First-principles data

According to RPBE + harmonic transition-state theory on rescaled rev-vdW-DF2 geometries and vibrations, C in-diffusion at the Si/Ti-terminated C54-TiSi<sub>2</sub>(131) surface (axes a < b < c, 1.4 C atoms/nm², from its most stable site up to 2.15 Å deep to that 2.15 to 4.3 Å deep) (remark: not checked against measurements; a host atom moved far off its site) has a rate constant at 200 °C expressed as log₁₀(k/s⁻¹) of -1.6, a rate constant at 300 °C expressed as log₁₀(k/s⁻¹) of 0.9 and a rate constant at 400 °C expressed as log₁₀(k/s⁻¹) of 2.7.
According to rev-vdW-DF2 + harmonic transition-state theory, inward diffusion of P at the Ni/Si-terminated NiSi(111) surface (axes b < a < c, 1.3 P atoms/nm², from its most stable site on the surface to that up to 2.15 Å deep) (remark: not checked against measurements; the saddle leads to a state with a displaced host atom) has a rate constant at 200 °C expressed as log₁₀(k/s⁻¹) of -24.2, a rate constant at 300 °C expressed as log₁₀(k/s⁻¹) of -17.8 and a rate constant at 400 °C expressed as log₁₀(k/s⁻¹) of -13.3.
According to transition-state theory on r²SCAN+rVV10, the reaction Si-O + HCl → Si-Cl + H-O of one molecule with one Si-O bond in non-crystalline Hf<sub>2</sub>Si<sub>2</sub>O<sub>5</sub>N<sub>2</sub> (one bond chosen for a low TS, 1.61 Å long, coordination 3 O + 1 N at the attacked Si and 2 Si at the leaving O, angle at that O 176°) (remark: not checked against measurements; a learned potential made the glass; the search is unsure in glasses with a metal; includes the molecule's move from another atom, where it may react more easily; the attacked bond doesn't fully break; a higher saddle may lie on the way; no tunnelling or back reaction) has a common logarithm of the rate constant in s⁻¹ at T = 400 °C, given a molecule neighboring the bond of 7.0 and a common logarithm of the rate constant in s⁻¹ at T = 900 °C, given a molecule neighboring the bond of 9.3.
At the transition-state theory on r²SCAN+rVV10 level, the reaction Sn-O + H2O → Sn-OH + H-O of one molecule with one Sn-O bond in non-crystalline ZnSnO<sub>3</sub> (attack on Sn with 6 O ligands, at one bond of length 2.15 Å selected for a low TS, leaving O attached to 2 Sn and 1 Zn at 102° and 103° relative to the bond) (remark: not checked against measurements; a learned potential made the glass; other bonds change too; the search is unsure in glasses with a metal; the attacked bond doesn't fully break; no tunnelling or back reaction) shows a common logarithm of the rate constant in s⁻¹ at T = 400 °C, given a molecule neighboring the bond of 8.1, a log10 of the number of reactions per bond per second at 400 °C when equilibrated with the gas at 1 bar of 2.9, a common logarithm of the rate constant in s⁻¹ at T = 900 °C, given a molecule neighboring the bond of 10.4 and a log10 of the number of reactions per bond per second at 900 °C when equilibrated with the gas at 1 bar of 3.6.
At the rev-vdW-DF2 + harmonic transition-state theory level, near-surface diffusion of atomic C into the Mo(100) slab (1.3 C nm⁻², initial state: lowest-energy site ≤ 2.15 Å deep, final state: lowest-energy site 2.15–4.3 Å deep) (remark: this method missed its lab check) shows a rate constant at 200 °C expressed as log₁₀(k/s⁻¹) of -9.0, a rate constant at 300 °C expressed as log₁₀(k/s⁻¹) of -5.1 and a rate constant at 400 °C expressed as log₁₀(k/s⁻¹) of -2.4.
At the BEEF-vdW + harmonic transition-state theory on rescaled rev-vdW-DF2 geometries and vibrations level, O diffusion into the Co/Si-terminated CoSi(100) surface (8 O adatoms per cell (10.3 per nm²), the least tightly bound one going from its lowest-energy adsorbed state to its lowest-energy absorbed state up to 2.15 Å deep, the rest staying on the surface) (remark: not checked against measurements; metastable, as a structure with a displaced host atom lies lower; the highest saddle may be that of a move along the surface; the saddle leads to a state with another adatom moved) shows a rate constant at 200 °C expressed as log₁₀(k/s⁻¹) of -2.9, a rate constant at 300 °C expressed as log₁₀(k/s⁻¹) of -0.1 and a rate constant at 400 °C expressed as log₁₀(k/s⁻¹) of 1.9.
At the r²SCAN+rVV10 + harmonic transition-state theory on rescaled rev-vdW-DF2 geometries and vibrations level, inward diffusion of F at the Si-terminated PtSi(011) surface (axes b < a < c, the most weakly bound atom of an adsorbed layer of 10.1 F atoms/nm² (8 per cell), with the others left on the surface, from its most stable site on the surface to that up to 2.37 Å deep) (remark: not checked against measurements; the layer reconstructs the surface, and other reconstructions may be lower; metastable, as a structure with a displaced host atom lies lower; the saddle leads to a state with a displaced host atom; the saddle leads to a state with another adatom moved) shows a rate constant at 200 °C expressed as log₁₀(k/s⁻¹) of -22.5, a rate constant at 300 °C expressed as log₁₀(k/s⁻¹) of -16.4 and a rate constant at 400 °C expressed as log₁₀(k/s⁻¹) of -12.1.
At the BEEF-vdW + harmonic transition-state theory on rescaled rev-vdW-DF2 geometries and vibrations level, near-surface P diffusion into the Si-terminated TaSi<sub>2</sub>(10-12) slab (θ_P = 1.0 atoms/nm², lowest surface minimum → lowest subsurface minimum ≤ 2.15 Å deep) (remark: not checked against measurements; rough, as the saddle is mainly a motion of other atoms) shows a rate constant at 200 °C expressed as log₁₀(k/s⁻¹) of -34.7, a rate constant at 300 °C expressed as log₁₀(k/s⁻¹) of -26.4 and a rate constant at 400 °C expressed as log₁₀(k/s⁻¹) of -20.6.